DFT results

Compound	Space group	Case	Theory	Remark	Result
gaseous HCOF⁻	-	doublet, anion of: formyl fluoride	ωB97X-D3(BJ)	the ion is at best metastable	Hirshfeld spin population on the H atom 0.09; Hirshfeld spin population on the F atom 0.07
HZO (HfZrO4)	No. 4	W_Zr, atomically ordered alloy	r²SCAN with HSE06 band edges	spin-orbit coupling matters here, and is left out; less sure for a partly filled d or f shell; the host's gap may be too narrow	trap level Et − Ev (2+/1+) 3.05 eV; trap depth Ec − Et (2+/1+) 2.66 eV; trap level Et − Ev (1+/0) 3.34 eV; trap depth Ec − Et (1+/0) 2.36 eV; trap level Et − Ev (0/2-) 4.82 eV; trap depth Ec − Et (0/2-) 0.89 eV